Computed values

| formula | space group | system | method | result |
|---|---|---|---|---|
| wurtzite AlSb | P63mc | temperature: 300 | derived from AMSET without the carriers' screening of phonons (r²SCAN's bands fitted to HSE06's, with spin-orbit coupling), and from the phonons' Boltzmann equation (r²SCAN) | peak n-type ZT at 900 K with the lattice thermal conductivity scaled from 300 K 0.71 |
| Na4Pd2O | P4/nmm, tetragonal | - | DFT (r2SCAN) | shear modulus μ 25 GPa; tensile modulus 66 GPa |
| Li4Ni3Ti2O9 | C2/m, monoclinic | - | DFT (r2SCAN) | V/N 8.7 Å³/atom |
| LiVFe2Si2 | P-3m1, trigonal | - | DFT (r2SCAN) | V/N 11.6 Å³/atom |
| Sr8Zr2Ta19Fe19Co2Sb21S8 | P3m1, trigonal | - | DFT (r2SCAN) | volumetric mass density 9.01 g/cc; E_compound − E_competing phases 30 meV/atom; atomisation energy per atom 5.12 eV/atom; DOS at the Fermi level 0.05 per eV per atom |
| SiPS | Pnma, orthorhombic | - | DFT (r2SCAN) | shear modulus μ 28 GPa; tensile modulus 70 GPa |
| CaMg2Se3 | P-3m1, trigonal | - | r²SCAN+rVV10 | K0 63 GPa |
| Cu2V2Te3 | P6_3/mmc, hexagonal | - | DFT (r2SCAN) | magnetic moment 0.00 μB per atom |